Computed values

tetragonal Cs3AlF6 (I4/mmm) was studied in vdW-DF-cx, where its energy of formation equals -3.43 eV per atom. Within DFT (r2SCAN), rhombohedral ZnInF6 (R-3) (+1.2% axial strain in the [0001] direction) is found to have a mean transverse strain of -0.772 %. Within hybrid DFT (HSE06), orthorhombic SrSn2Se3 (Immm) (+1.2% axial strain in the [010] direction) is found to have a lattice constant a of 4.324 Å, a lattice constant b of 6.175 Å, a lattice constant c of 13.00 Å, a density of 5.377 g/cm³, a mean distance to the nearest neighbour of 3.040 Å and a shortest distance from Se to its first shell of neighbours of 3.024 Å. Within TPSS, hexagonal TiMo2TaS8 (P-6m2) (+1.6% axial strain in the [1-100] direction) is found to have a computed band gap of 0.00 eV. triclinic SrMg2Ti2O7 (P1) was studied in DFT-LDA (remark: doubtful: it includes the strain energy of another functional's geometry), where its energy of formation equals -3.49 eV per atom. Within MVS, tetragonal NiMn (P4/mmm) is found to have a density of states within about 0.4 eV of the Fermi level of 0.791 states/eV per atom and a largest spin moment on one atom of 3.441 μB. Within hybrid DFT (HSE06), trigonal IrNi3Co6Al2 (P3m1) is found to have a net moment of 1.15 μB per atom. monoclinic KCdFBrCl (Pm) (Pm-ordered, unlike-pair fraction 57%) was studied in DFT (r2SCAN), where its volume equals 27.2 Å³ per atom. A nanosheet of TaSSe (uniaxial ε = +3% along the shortest lattice translation) was studied in DFT (PBEsol), where its density of states within about 0.2 eV of the Fermi level equals 0.795 states/eV per atom, its energy relative to the unstrained cell equals 7.865 meV/atom and its uniaxial stress, positive in tension equals 2.671 N/m. Within MACE-MPA-0 (machine-learned potential), triclinic BeHgZn2Te2Se2 (P1) is found to have a lowest optical phonon at the zone centre (negative if imaginary) of 41.95 cm⁻¹. Within TPSS, tetragonal ordered Hf0.75Zr0.25O2 (P-4m2) (remark: doubtful: it includes the strain energy of another functional's geometry) is found to have an energy of formation of -3.55 eV per atom. Within DFT (r2SCAN), β-Bi2O3 is found to have a computed band gap of 2.02 eV. Experiment gives Bi2O3 (P-421c) a band gap of 2.58 eV (β, indirect). Within DFT (r2SCAN), tetragonal FeCoNi2 (I4/mmm) ((001) biaxial strain, ε = +2.4%) is found to have a net moment of 1.51 μB per atom. rhombohedral COS (R3m) was studied in rVV10, where its mean electron mass equals 1.43 electron masses. Within SevenNet-0 (machine-learned potential), Mg2ScTiIr2Zn2 (P-4m2) is found to have a lowest optical phonon at the zone centre (negative if imaginary) of -28.24 cm⁻¹. Within PET-MAD-S 1.6 (machine-learned potential), rhombohedral HfWTi3C5 (R3m) (at a pressure of 2 GPa) is found to have a volume of 10.6 Å³ per atom.